First-principles data

## orthorhombic Fe3N (triiron nitride) (space group C2221)
r²SCAN results
electrons per atom (filled shells, Fe 3d): 6.6
band centre from the Fermi level (filled shells, Fe 3d): -3.14 eV
electrons per atom (filled shells, N 2p): 4.4
band centre from the Fermi level (filled shells, N 2p): -6.86 eV

## cubic CoMn2S4 (space group Fd-3m)
r²SCAN results
electrons per atom (filled shells, Co 3d): 7.5
band centre from the Fermi level (filled shells, Co 3d): -2.66 eV
electrons per atom (filled shells, Mn 3d): 5.3
band centre from the Fermi level (filled shells, Mn 3d): -3.45 eV
electrons per atom (filled shells, S 3p): 4.8
band centre from the Fermi level (filled shells, S 3p): -3.78 eV

## orthorhombic Ga4Pt4Y3 (space group Immm)
r²SCAN results
electrons per atom (filled shells, Ga 4p): 2.2
band centre from the Fermi level (filled shells, Ga 4p): -3.41 eV

## KHS4 (space group P-1)
r2SCAN+rVV10 results
electrons per atom (filled shells, K 3p): 6.0
band centre from the valence band top (filled shells, K 3p): -13.30 eV
electrons per atom (filled shells, H 1s): 0.5
band centre from the valence band top (filled shells, H 1s): -6.08 eV
electrons per atom (filled shells, S 3p): 4.3
band centre from the valence band top (filled shells, S 3p): -3.44 eV

## orthorhombic Ca3Ga2GeSi (space group Imm2)
r²SCAN results
electrons per atom (filled shells, Ga 4s): 1.1
band centre from the Fermi level (filled shells, Ga 4s): -7.19 eV
electrons per atom (filled shells, Ga 4p): 2.7
band centre from the Fermi level (filled shells, Ga 4p): -3.08 eV
electrons per atom (filled shells, Ge 4s): 1.5
band centre from the Fermi level (filled shells, Ge 4s): -8.51 eV

## hexagonal Au3GaSr (space group P63/mmc)
r²SCAN results
electrons per atom (filled shells, Au 5d): 9.7
band centre from the Fermi level (filled shells, Au 5d): -4.77 eV
electrons per atom (filled shells, Ga 4s): 1.3
band centre from the Fermi level (filled shells, Ga 4s): -6.82 eV
electrons per atom (filled shells, Ga 4p): 2.5
band centre from the Fermi level (filled shells, Ga 4p): -3.89 eV

## monoclinic Se2Ta3Te4 (space group C2/m)
r2SCAN+rVV10 results
electrons per atom (filled shells, Se 4p): 4.3
band centre from the Fermi level (filled shells, Se 4p): -3.82 eV

## LiCrS2 (space group P-3m1)
r²SCAN results
electrons per atom (filled shells, Cr 3d): 4.7
band centre from the valence band top (filled shells, Cr 3d): -2.03 eV
electrons per atom (filled shells, S 3p): 4.9
band centre from the valence band top (filled shells, S 3p): -2.78 eV

## orthorhombic GeSiTi2 (space group Amm2)
r²SCAN results
electrons per atom (filled shells, Ti 3d): 3.1
band centre from the Fermi level (filled shells, Ti 3d): -2.05 eV
electrons per atom (filled shells, Ge 4s): 1.3
band centre from the Fermi level (filled shells, Ge 4s): -9.87 eV
electrons per atom (filled shells, Ge 4p): 3.1
band centre from the Fermi level (filled shells, Ge 4p): -4.11 eV

## monoclinic BiCsMgPo3 (space group P21/m)
r2SCAN+rVV10 results
electrons per atom (filled shells, Cs 5p): 6.0
band centre from the valence band top (filled shells, Cs 5p): -8.64 eV
electrons per atom (filled shells, Bi 6s): 2.0
band centre from the valence band top (filled shells, Bi 6s): -10.25 eV
electrons per atom (filled shells, Bi 6p): 2.6
band centre from the valence band top (filled shells, Bi 6p): -2.72 eV

## triclinic CoO13Te6 (space group P-1)
r2SCAN+U results
electrons per atom (filled shells, Co 3d): 7.2
band centre from the valence band top (filled shells, Co 3d): -2.38 eV
electrons per atom (filled shells, Te 5s): 1.4
band centre from the valence band top (filled shells, Te 5s): -8.49 eV
electrons per atom (filled shells, Te 5p): 1.9
band centre from the valence band top (filled shells, Te 5p): -4.69 eV

## monoclinic C11H9ClCuN9 (space group P21/m)
r2SCAN+rVV10 results
electrons per atom (filled shells, Cu 3d): 9.4
band centre from the valence band top (filled shells, Cu 3d): -2.66 eV
electrons per atom (filled shells, C 2p): 2.4
band centre from the valence band top (filled shells, C 2p): -6.43 eV
electrons per atom (filled shells, N 2p): 3.1
band centre from the valence band top (filled shells, N 2p): -5.57 eV

## monoclinic Ho2Se6Tl2U (space group C2/m)
r2SCAN+rVV10 results
electrons per atom (filled shells, Tl 6s): 1.9
band centre from the valence band top (filled shells, Tl 6s): -4.61 eV
electrons per atom (filled shells, Tl 6p): 0.9
electrons per atom (filled shells, Ho 5d): 1.8
electrons per atom (filled shells, U 6d): 2.4
electrons per atom (filled shells, U 5f): 2.9

## hexagonal PtSc6Se2 (space group P-62m)
r²SCAN results
electrons per atom (filled shells, Sc 3d): 1.9
band centre from the Fermi level (filled shells, Sc 3d): -1.69 eV
electrons per atom (filled shells, Pt 5d): 8.9
band centre from the Fermi level (filled shells, Pt 5d): -4.20 eV
electrons per atom (filled shells, Se 4p): 4.7
band centre from the Fermi level (filled shells, Se 4p): -5.10 eV

## monoclinic BiO14P4Ta (space group P21/c)
r²SCAN results
electrons per atom (filled shells, Bi 6s): 1.9
band centre from the valence band top (filled shells, Bi 6s): -7.10 eV
electrons per atom (filled shells, Bi 6p): 1.1
band centre from the valence band top (filled shells, Bi 6p): -5.06 eV
electrons per atom (filled shells, Ta 5d): 2.3
band centre from the valence band top (filled shells, Ta 5d): -5.37 eV

## dysprosium gallium garnet (DGG)
r²SCAN results
electrons per atom (filled shells, O 2p): 4.9
band centre from the valence band top (filled shells, O 2p): -1.77 eV

## W2MoTe4Se2 (space group P3m1)
r2SCAN+rVV10 results
electrons per atom (filled shells, Te 5p): 4.1
band centre from the valence band top (filled shells, Te 5p): -3.24 eV
electrons per atom (filled shells, Se 4p): 4.3
band centre from the valence band top (filled shells, Se 4p): -3.98 eV

## BaPt6Ga12 (space group R-3m)
r²SCAN results
electrons per atom (filled shells, Ba 5p): 5.9
band centre from the Fermi level (filled shells, Ba 5p): -14.08 eV
electrons per atom (filled shells, Pt 5d): 8.9
band centre from the Fermi level (filled shells, Pt 5d): -4.23 eV
electrons per atom (filled shells, Ga 4s): 1.1
band centre from the Fermi level (filled shells, Ga 4s): -7.05 eV

## rhombohedral Au12Cu6Ge (space group R-3)
r²SCAN results
electrons per atom (filled shells, Cu 3d): 9.8
band centre from the Fermi level (filled shells, Cu 3d): -2.41 eV
electrons per atom (filled shells, Au 5d): 9.7
band centre from the Fermi level (filled shells, Au 5d): -4.69 eV
electrons per atom (filled shells, Ge 4s): 1.8
band centre from the Fermi level (filled shells, Ge 4s): -8.17 eV

## Ba2Hf7O16 (space group R-3)
r²SCAN results
electrons per atom (filled shells, Ba 5p): 5.9
band centre from the valence band top (filled shells, Ba 5p): -9.86 eV
electrons per atom (filled shells, Hf 5d): 1.7
band centre from the valence band top (filled shells, Hf 5d): -2.98 eV
electrons per atom (filled shells, O 2p): 5.0
band centre from the valence band top (filled shells, O 2p): -1.98 eV

## orthorhombic Cu5Pd6S (space group Immm)
r²SCAN results
electrons per atom (filled shells, Pd 4d): 9.4
band centre from the Fermi level (filled shells, Pd 4d): -2.94 eV
electrons per atom (filled shells, Cu 3d): 9.8
band centre from the Fermi level (filled shells, Cu 3d): -2.20 eV
electrons per atom (filled shells, S 3p): 4.3
band centre from the Fermi level (filled shells, S 3p): -5.99 eV

## TiRh2Sn2 (space group Pmmn)
r²SCAN results
electrons per atom (filled shells, Ti 3d): 2.7
band centre from the Fermi level (filled shells, Ti 3d): -2.37 eV
electrons per atom (filled shells, Rh 4d): 8.4
band centre from the Fermi level (filled shells, Rh 4d): -3.17 eV
electrons per atom (filled shells, Sn 5s): 1.4
band centre from the Fermi level (filled shells, Sn 5s): -8.19 eV

## orthorhombic Sc2Zn3 (space group Cmcm)
r²SCAN results
electrons per atom (filled shells, Sc 3d): 2.1
band centre from the Fermi level (filled shells, Sc 3d): -1.46 eV
electrons per atom (filled shells, Zn 3d): 9.9
band centre from the Fermi level (filled shells, Zn 3d): -7.28 eV

## monoclinic Ba3GaSn3 (space group C2/m)
r²SCAN results
electrons per atom (filled shells, Sn 5s): 1.6
band centre from the Fermi level (filled shells, Sn 5s): -7.09 eV
electrons per atom (filled shells, Sn 5p): 3.4
band centre from the Fermi level (filled shells, Sn 5p): -1.90 eV

## Ba3PdSb2 (space group Pnma)
r2SCAN+rVV10 results
electrons per atom (filled shells, Ba 5p): 6.0
band centre from the valence band top (filled shells, Ba 5p): -13.78 eV
electrons per atom (filled shells, Pd 4d): 9.6
band centre from the valence band top (filled shells, Pd 4d): -2.39 eV
electrons per atom (filled shells, Sb 5s): 1.8
band centre from the valence band top (filled shells, Sb 5s): -8.51 eV

## Rb2Sc2Sb2S (space group I4/mmm)
r2SCAN+rVV10 results
electrons per atom (filled shells, Sb 5p): 4.3
band centre from the Fermi level (filled shells, Sb 5p): -1.65 eV
electrons per atom (filled shells, S 3p): 4.8
band centre from the Fermi level (filled shells, S 3p): -4.67 eV

## monoclinic F9Li2Rb3V (space group C2/m)
r2SCAN+U results
electrons per atom (filled shells, Rb 4p): 6.0
band centre from the valence band top (filled shells, Rb 4p): -8.46 eV
electrons per atom (filled shells, V 3d): 2.7
band centre from the valence band top (filled shells, V 3d): -4.16 eV
electrons per atom (filled shells, F 2p): 5.7
band centre from the valence band top (filled shells, F 2p): -3.25 eV

## hexagonal Ga3Ge2IrLa3 (space group P-62m)
r²SCAN results
electrons per atom (filled shells, La 5d): 2.2
band centre from the Fermi level (filled shells, La 5d): -2.66 eV
electrons per atom (filled shells, La 4f): 0.2
band centre from the Fermi level (filled shells, La 4f): -1.96 eV
electrons per atom (filled shells, Ir 5d): 7.9
band centre from the Fermi level (filled shells, Ir 5d): -2.90 eV

## V6IrSb (space group Pm-3)
r²SCAN results
electrons per atom (filled shells, Sb 5p): 3.6
band centre from the Fermi level (filled shells, Sb 5p): -4.83 eV

## CuZn2IrO6 (space group P21/c)
r2SCAN+U results
electrons per atom (filled shells, Cu 3d): 9.2
band centre from the Fermi level (filled shells, Cu 3d): -3.96 eV
electrons per atom (filled shells, Zn 3d): 9.9
band centre from the Fermi level (filled shells, Zn 3d): -5.12 eV
electrons per atom (filled shells, Ir 5d): 6.1
band centre from the Fermi level (filled shells, Ir 5d): -4.99 eV

## monoclinic NaO8S2Tl (space group C2/m)
r²SCAN results
electrons per atom (filled shells, O 2p): 4.9
band centre from the valence band top (filled shells, O 2p): -2.87 eV

## monoclinic C11H12F3NO2 (space group P21)
r2SCAN+rVV10 results
electrons per atom (filled shells, C 2p): 2.7
band centre from the valence band top (filled shells, C 2p): -4.60 eV
electrons per atom (filled shells, H 1s): 0.7
band centre from the valence band top (filled shells, H 1s): -5.28 eV
electrons per atom (filled shells, O 2p): 4.5
band centre from the valence band top (filled shells, O 2p): -2.83 eV